DFT results

monoclinic Ga3AsTe2Se [Cm] | HSE06 with spin-orbit coupling | relative weight of the Rashba component in the HSE06 valence-band-edge spin texture 64 %
orthorhombic Bi4O4Se3 [Amm2] | HSE06 with spin-orbit coupling | relative weight of the Rashba component in the HSE06 valence-band-edge spin texture 43 %
orthorhombic ordered Ga0.2Al0.8Sb [Imm2] | HSE06 with spin-orbit coupling | relative weight of the Rashba component in the HSE06 valence-band-edge spin texture 0.00 %
Ag2HgSnTeSe3 [Cm] | HSE06 with spin-orbit coupling | relative weight of the Rashba component in the HSE06 valence-band-edge spin texture 69 %